DFT results

When an isolated pair of neutral B and Br atoms (lowest electronic state found, head-on collision, by centre-of-mass energy) is calculated with scalar-relativistic CCSD(T) (remark: not checked against measurements), the distance of closest approach at 1 eV is 1.382 angstrom, the distance of closest approach at 3 eV is 1.329 angstrom, the distance of closest approach at 10 eV is 1.207 angstrom, the distance of closest approach at 30 eV is 1.031 angstrom, the distance of closest approach at 100 eV is 0.781 angstrom and the distance of closest approach at 300 eV is 0.552 angstrom.